InGaZnO4, O PKA, layered, Ga/Zn-ordered structure, axes b < a < c, bonded to 3 In and 1 Zn, 182-atom cell at 0 K, kicked along [0.54 -0.85 1], 38° from pointing at a bonded neighbour, on a line that passes 0.7 Å from the O atom 4.7 Å ahead; r²SCAN molecular dynamics; max. KE of any other atom (E_PKA = 11.9 eV): 1.4 eV; max. KE of any other atom (E_PKA = 14.3 eV): 1.4 eV; max. KE of any other atom (E_PKA = 17.2 eV): 1.4 eV; max. KE of any other atom (E_PKA = 20.6 eV): 1.5 eV
reaction ZrHCpCl2* + H* → ZrCpCl2* + H2* on Al-terminated D023-ZrAl3(110); r²SCAN+rVV10//rev-vdW-DF2 (remark: this method puts whole depositions too far uphill); surface reaction energy ΔE, each adsorbate in its own cell: 0.80 eV
NaCl-type GaN with 8.33% Be and 8.33% Sn substitution on the cation sublattice, σ = 0, single SQS configuration, Ga40Be4Sn4N48; r²SCAN+rVV10; effective coordination number of N: 5.2; average bond length of N: 2.062 Å
pristine RuO2(110), ordered monolayer of the thiol C18H38S (R-SH → RS* + H*, R = octadecyl, H* on a surface anion), 3.4 × 10¹⁴ molecules/cm², 2 per cell; r²SCAN+rVV10 on rev-vdW-DF2 geometries (remark: not checked against measurements; r2SCAN+rVV10's magnetism here may be an artefact); work function of the unfunctionalized surface: 5.62 eV
gaseous RuH2F, name: fluorodihydridoruthenium; binary-encounter-Bethe (BEB) theory on G0W0 levels//ωB97X-D3(BJ) (remark: not checked against measurements; a species has a lower, rearranged form); electron-impact ionization rate constant (Maxwellian EEDF, Te = 2 eV): 2.6e-16 m³/s; electron-impact ionization rate constant (Maxwellian EEDF, Te = 3 eV): 2e-15 m³/s; electron-impact ionization rate constant (Maxwellian EEDF, Te = 5 eV): 1.2e-14 m³/s; electron-impact ionization rate constant (Maxwellian EEDF, Te = 10 eV): 6e-14 m³/s
gaseous MnH(CO)5, name: pentacarbonylhydridomanganese; binary-encounter-Bethe (BEB) theory on Hartree-Fock orbitals with an ωB97M-V threshold (remark: not checked against measurements; its ionization threshold is unsure); electron-impact ionization rate constant (Maxwellian EEDF, Te = 2 eV): 3.8e-16 m³/s; electron-impact ionization rate constant (Maxwellian EEDF, Te = 3 eV): 2.6e-15 m³/s
clean InAs(110) surface, etch step *InF + F2(g) → *InF-F + F (on 1 As), where F is shared with In (F2 splitting its F-F bond; once the site has reacted with 1 F2), 1.57 nm² supercell; r²SCAN+rVV10 (remark: not checked against measurements; a barrierless path may exist; a higher saddle may lie on the way; a lower path may exist; the saddle covers only a later part of the step; the saddle covers only part of the step); activation energy of the reverse reaction: 0.09 eV
periclase (MgO), Tc_Mg center, μ_tot(q = +2) = 3 μB, μ_tot(q = +1) = 2 μB; HSE06 hybrid DFT (remark: the carrier changes its orbital on the way; such barriers missed their lab check, and real ones can be far lower); activation barrier for capture of an electron at charge +2, Marcus model: 1.25 eV; classical hole capture barrier at charge +1 from the configuration coordinate diagram: 0.70 eV; Marcus barrier for hole capture in charge state +1: 0.65 eV